Simulation summary

Q: What does HSE06 on r2SCAN geometries give for an O atom (bonded to 2 Ga and 1 Zn; 3.35 Å from the defect) at an O vacancy holding one H (charge -1; as H on metal; the missing O was bonded to 1 In, 1 Ga and 2 Zn; nearest metals Ga at 2.0 Å, In at 2.1 Å, Zn at 2.3 Å, Zn at 2.4 Å and In at 3.6 Å) in amorphous InGaZnO4 (remark: such values missed their lab check; a learned potential made the glass; it may ionize in a larger cell; metals trap two of the electrons, and in HSE06 such forms are almost never as stable as charge +1)?
A: The C_Q(¹⁷O) is 4.69 MHz.